1. Zn4SSe3 in R3m: GW (G₀W₀@r2SCAN) calculated Eg (direct) 2.666 eV